Formula	Space group	System	Theory	Remark	Result
zinc blende BP	F-43m, cubic	fluorine-for-phosphorus substitution, 1E20 defects/cm3, defect charge +1 e, 1 unpaired e⁻, F relaxed away from the ideal site, free-carrier scattering not included	PBEsol (partly with r2SCAN force constants) + T-matrix and Boltzmann transport	the same calculation in r2SCAN missed its lab check on dopants that give free carriers; leaves out scattering by the defect's spin or reorientation; from a small supercell, whose images affect the defect strongly	kL (T = 300 K, boundary scattering length 20 nm) 23.1 W/(m·K); kL (T = 300 K, boundary scattering length 100 nm) 44.5 W/(m·K); kL (T = 300 K, boundary scattering length 1000 nm) 69.3 W/(m·K)
cubic diamond (C)	-	cadmium on a lattice site, q = +1, 2S = 3, no scattering by free electrons or holes	HSE06 (partly with r2SCAN force constants) + T-matrix and Boltzmann transport	the same calculation in r2SCAN missed its lab check on dopants that give free carriers; leaves out scattering by the defect's spin or reorientation; from a small supercell, whose images affect the defect strongly	lattice thermal conductivity (LTC) with 1 × 10^17 defects/cm^3 at room temperature 2590 W/(m·K); phonon thermal conductivity at room temperature and a defect density of 1 × 10¹⁸ cm⁻³ 2410 W/(m·K); lattice thermal conductivity at room temperature for a defect concentration of 1 × 10¹⁹ cm⁻³ 1660 W/(m·K); lattice thermal conductivity at room temperature for a defect concentration of 1 × 10²⁰ cm⁻³ 541 W/(m·K)
an isolated pair of neutral Fe and Ga atoms	-	lowest electronic state found, positive if the Ga end is positive	scalar-relativistic r2SCAN	-	dipole at 1.2 Å internuclear separation 0.34 D; dipole at 1.3 Å internuclear separation 0.24 D; dipole at 1.4 Å internuclear separation 0.11 D; dipole at 1.5 Å internuclear separation -0.03 D; dipole at 1.6 Å internuclear separation -0.16 D; dipole at 1.8 Å internuclear separation -0.39 D
polar orthorhombic (Pca21) HfO2 with Sc on 6.25% of the cation sites and compensating vacancies on 1.56% of the O sites	-	(111) film at +3% biaxial strain, one quasi-random Hf30Sc2O63 cell	LDA	not checked against measurements	mean static relative permittivity at constant strain 26.2; out-of-plane static dielectric constant at fixed strain 24.5; average high-frequency dielectric constant ε∞ 5.10; long-axis (a) static dielectric constant, strain-clamped 21.0; clamped static relative permittivity along b 27.8; εc at fixed strain (static, polar axis) 29.9
orthorhombic Ru2Si	Pnma, orthorhombic	ruthenium vacancy, Ru 4c site with nearest-neighbor Si at 2.45 Å	RPBE + dilute-defect thermodynamics	not checked against measurements	low-T effective defect formation energy, E_f^eff, for the on-stoichiometry crystal 1.57 eV
the gas-phase reaction SbEt2 → SbEt + Et	-	-	PBE0-D3(BJ)	-	reactant Sb-C distance to the leaving group 2.174 Å; total Wiberg-Mayer bond order to the dissociating ligand 0.95; relaxed force constant of the cleaved bond, before cleavage 190 N/m; total Bader charge of the departing ligand in the reactant complex -0.33 e; non-ZPE-corrected dissociation energy to fragments in their unrelaxed geometries 251 kJ mol⁻¹
reaction C2H2* → 2 CH* on Si-terminated C54-TiSi2(111)	-	-	rev-vdW-DF2	this method missed its lab check	energy barrier for the surface reaction from the adsorbed initial state 1.20 eV; ETS relative to the gas-phase reactant -1.27 eV
Zr2Ni3Si4	Cmce	r2SCAN structure, axes a < c < b	HSE06 + Boltzmann transport with a constant mean free path	the same calculation in r2SCAN missed its lab check; a component's sign depends on the scattering that is assumed; so anisotropic that a polycrystal's value can lie far from the mean	295 K ordinary Hall coeff. (low field, B along a, − for electrons, + for holes) 9.72 ×10⁻¹⁰ m³/C; weak-field ordinary Hall coefficient at 295 K with the magnetic field along the b axis 2.20 ×10⁻¹⁰ m³/C; normal Hall coefficient at 295 K in a weak magnetic field parallel to c (negative for n-type conduction) -0.141 ×10⁻¹⁰ m³/C; ordinary RH at 295 K (low-field limit, directional average, negative if electron-like) 3.92 ×10⁻¹⁰ m³/C
c-In2O3	-	vanadium-for-indium substitution, In site with 6 O ligands, mean bond length 2.19 Å, net spin moment 1 μB when the charge is +1 and 2 μB when it is 0	r2SCAN	one charge would lose its carrier to a band	configuration coordinate displacement ΔQ for the +1/0 transition 1.71 amu^½ Å; largest atomic displacement between the +1 and 0 charge states 0.20 Å
amorphous mixed oxide of indium, gallium and zinc in the atomic proportions 3:1:1	-	O atom (neighbours Ga at 1.85 Å (which has 4 O), In at 2.15 Å (6 O), In at 2.18 Å (6 O); 3.21 Å from the defect) at an O vacancy (charge 0; the missing O was bonded to 2 In and 1 Ga; nearest metals Ga at 1.6 Å, In at 1.9 Å, In at 2.6 Å, In at 3.5 Å and In at 3.7 Å), 1 eV broadening applied, energy calibrant: measured ZnO peak	r2SCAN with a full core hole	such values missed their lab check; a learned potential made the glass; it may ionize in a larger cell	X-ray absorption onset E_onset at the O K edge (0.25 Mb criterion) 531.93 eV; intensity-weighted mean energy of the O K-edge absorption (528–548 eV) 538.33 eV; location of the 1st of 3 maxima in the O K-edge absorption cross-section 533.6 eV; energy of the 2nd of 3 maxima in the oxygen K-edge X-ray absorption spectrum 536.3 eV; photon energy at the 3rd of 3 O K-edge absorption maxima 538.2 eV
Hf(MeCp)2Me(OMe) adsorbed on amorphous Si3N4 with 4.3 NH2 and 4.3 NH per nm²	-	molecular adsorption, coverage 0.43 nm⁻²	rev-vdW-DF2//r2SCAN+rVV10	not checked against measurements; one small patch, and a learned potential made the glass; the surface is metastable, as it has a lower form	E_ads (negative for stable adsorption) -0.86 eV
TiN(100) (clean surface)	-	acetone adsorbed, A = 1.16 nm² per cell	r2SCAN+rVV10	-	μ_cell(after adsorption) − μ_cell(before adsorption), positive for the positive end outward -0.36 e Å; work-function shift on adsorption 0.54 eV; ZPE correction to the adsorption energy 0.02 eV; ΔS_ads (harmonic, 250 °C, 1 bar) -203 J/(mol K)
Al-terminated TiAl(110) surface (γ phase) dosed with TiCl4 and then Al(C2H5)3 during thermal ALD of TiAl	-	doses: 10 Pa for 2 s then 100 Pa for 10 s, with 5 s purges	a mean-field microkinetic model on rev-vdW-DF2 (worse than guessing on published processes)	this model missed its lab check; saturation is unsure, as dense layers rebuild the surface; self-limited growth, with solid TiC favoured; the outcome rests on a by-product's vapour pressure, which is very unsure	net Al loading per cycle at T = 200 °C 0.16 atoms/nm²; net Ti loading per cycle at T = 200 °C 0.16 atoms/nm²
O at the Σ3 (111)[1-10] symmetric tilt grain boundary (coherent twin) in fcc Rh	-	interstitial, 1.33 solute atoms per nm²	LAK + Landauer transport	the same calculation in r2SCAN missed its lab check on pure metals' clean boundaries; the solute hardly binds there; the solute's site lies off the boundary plane; may not be converged	impurity-induced excess boundary resistance (resistance × area) 0.0816 fΩ m²; Sharvin-corrected specific resistance 0.149 fΩ m²; R̄ 25.0 %; Landauer G/A 1.679 ×10¹⁵ S/m²
layered hexagonal AlN co-doped with 25 cat% Mg and 12.5 cat% Ta, held flat	-	epitaxially strained to the (0001) plane of the wurtzite phase at -2% biaxial strain, single Al30Mg12Ta6N48 SQS	r2SCAN+rVV10	not checked against measurements	energy above the wurtzite film 373.3 meV per formula unit
amorphous ternary In-Sc-O oxide, In:Sc = 5:1 by atom count	-	-	TASK	a learned potential made the glass; not checked against measurements	⟨me*⟩ 0.304 m0
the gas-phase reaction FeCl2 → FeCl + Cl	-	-	a collision-limit estimate on PBE0-D3(BJ)	not checked against measurements; a ground state's spin is unsure	upper bound on log10(k∞/s⁻¹) at 200 °C -35.4; upper bound on log10(k∞/s⁻¹) at 300 °C -26.4; upper bound on log10(k∞/s⁻¹) at 400 °C -20.0
bare RuAl(110)	-	O atom (in CHO2; bonded to H and C) of reacted HCOOH (split into CHO2 (on Al and Ru) and H (on Ru)), coverage 1.00 per nm²	PBEsol ΔSCF on r2SCAN+rVV10 geometries	its lab check passed, but had no case like this; other products may be lower	O 1s binding energy (referenced to the Fermi level, calibrated to one measured line) 532.80 eV
180° domain boundary on (21-30) in wurtzite Al0.917Y0.083N	-	an IDB* broken by a kink at every 2.5 cells, which steps forward by shifting these kinks along, for one random draw of 216 sites with no configurational averaging	r2SCAN+rVV10	-	single-domain lattice parameter a 3.161 Å; c-axis length of the single-domain crystal 5.038 Å
shorted metal-ferroelectric-metal structure of Pca2_1 Hf0.5Zr0.5O2(001) with W(110) as top and bottom electrodes	-	8 cation planes thick, ordered alloy, bcc W strained to fit the film, abrupt single-domain model, polarization counted from cubic fluorite, with Ti in place of all the outermost cations at its top interface, polarized away from the top interface	r2SCAN+rVV10	not checked against measurements	film-center-to-bulk ratio of out-of-plane polarization 103 %
amorphous SiO2 surface with an OH density of 4.1 nm⁻²	-	reaction pyrrole → NC4H4* + H* (by N-H scission, opening one of the surface's Si-O bonds), A = 1.45 nm² per cell	r2SCAN+rVV10	one patch of a glass that a learned potential made; the slab has a lower form	d(H–O) of the new bond in the product 0.97 Å; d(N–Si) of the new bond in the product 1.73 Å
near-interface Si dangling bond with three O neighbours in SiO2 on the polar 4H-SiC surfaces	-	4.6 Å into a-SiO2 from interface 1 (a-SiO2 on Si-face (0001) 4H-SiC)	HSE06	one site in one model	total spin magnetic moment (q = +1) 0.00 Bohr magnetons; shortest bond length of the Si atom, to O, charge state +1 1.558 Å; IAO atomic charge of Si for the defect in charge state +1 1.84 e
dissociation step *CHCCH → *CHC + *CH on the (111) facet of Ir	-	-	optB88-vdW//rev-vdW-DF2	not checked against measurements	reaction energy relative to isolated adsorbed species, without coadsorbate interactions -0.06 eV
monoclinic ZnGaInO4	P2/m, monoclinic	nitrogen-for-oxygen substitution next to fluorine at an interstitial site, ordered-cation model, ground-state structure for each q	DD-r2SCAN	the pair may not be bound; its two charges lie on unlike sites or axes; not checked against measurements	transition level ε(-/2-) measured from the VBM 3.25 eV; pressure coefficient of ε(-1/-2) − EV -2 meV/GPa; linear pressure coefficient of E_CBM − ε(-1/-2) 25 meV/GPa